Simulation summary

At the r2SCAN level, Al2Mg (Cmmm) shows a density of states within about 0.4 eV of the Fermi level of 0.387 states/eV per atom.
According to PBE+D3(BJ), a two-dimensional structure of WSTe (R3m) (1L) has a hole mass (harmonic mean over directions) of 8.297 m_e.
According to revPBE, Zn3SSe2 (100) (Cmc21) (film thickness 17.6 Å) has an ionization potential of 5.7 eV.
At the r2SCAN level, a germanium atom occupying an antimony lattice site in NiHf6Sb2 (P31m) (1-in-6 replacement) shows a density of states within about 0.4 eV of the Fermi level of 0.582 states/eV per atom.
According to PBE+D3(BJ), Br substituting for S (next to 2 Si) in SnSiS4 (P-4m2) (1 in 16) (remark: doubtful) has a calculated widest gap near the Fermi level of 0.819 eV.
According to PBE, CoPdSi2 (P21) has a shortest distance between two atoms of 2.365 Å.
According to revTPSS, a two-dimensional structure of rhombohedral tungsten(IV) sulfide (3 layers thick) has a hole mass (harmonic mean over directions) of 0.767 m_e.
According to PBEsol+D3(BJ), a two-dimensional structure of ordered In0.5Ga0.5Se (P-3m1) (2 layers thick) (remark: doubtful) has an electron affinity of 4.8 eV.
According to r2SCAN, an iodine atom occupying a sulfur lattice site (site 3 of 3) in aluminium sulphide (Cc) (1-in-18 replacement) (remark: doubtful: it includes the strain energy of another functional's geometry) has a substitution energy of 2.8 eV.
At the PBEsol level, Pb2K2Si2O7 (P-3) shows a mean electron mass of 0.55 electron masses.
According to HSE06+D3(BJ), a two-dimensional structure of Zn2PI (R3m) (2 layers thick) has a calculated band gap of 1.9 eV.
At the HSE03 level, GeHf2SnSi2N8 (Pm) shows a calculated band gap of 3.0 eV.